| Formula | Symmetry | Functional | Remark | Result |
|---|---|---|---|---|
| ordered CsNa0.5Li0.5Te0.5Se0.5 | #24 | optB88-vdW | doubtful: it includes the strain energy of another functional's geometry | energy of mixing from Cs2NaLiTe2 and Cs2NaLiSe2 in the P-4m2 structure 10.57 meV/atom |
| Nb2PdNiZn2In2 | #115 | PBEsol | - | elastic constant C33 144.5 GPa; elastic constant C44 27.71 GPa; Poisson's ratio (Hill average) 0.414; longitudinal speed of sound in a polycrystal 4.422 km/s; transverse speed of sound in a polycrystal 1.696 km/s; elastic Debye temperature 227.5 K |
| B2 TiCu | Pm-3m | SevenNet-0 (machine-learned potential) | without LO-TO splitting | highest zone-center phonon 175 cm-1 |
| Fe3PtCo2 | Cmmm | PBEsol | - | lowest optical phonon at the zone centre (negative if imaginary) 135.7 cm⁻¹ |
| Ca4HfGe3O12 | P-1 | MACE-MPA-0 (machine-learned potential) | - | formation energy -2.69 eV/atom |
| CaCdBr2 | #166 | WC | without LO-TO splitting | highest zone-center phonon 257 cm-1 |
| CaMgSe2 | #123 | HSE06 | - | theoretical band gap 2.13 eV |
| RuCu3 | #187 | MACE-MPA-0 (machine-learned potential) | - | volume 12.6 Å³/atom |
| Y2AuAg | #225 | PBEsol | - | density of states within about 0.2 eV of the Fermi level 0.619 states/eV per atom; mean Fermi velocity 4.304 10⁵ m/s; Drude plasma energy (mean over directions) 4.370 eV; resistivity times mean free path, ρλ (mean over directions) 14.90 10⁻¹⁶ Ω m² |
| ordered PbSnSe0.5S0.5Te | #6 | r²SCAN | - | volume 30.6 Å³/atom |
| Li2CdI4 | #121 | r²SCAN+rVV10 | - | formation energy -1.30 eV/atom |
| Ti4GaGe | #123 | rSCAN | doubtful: it includes the strain energy of another functional's geometry | formation energy -0.46 eV/atom |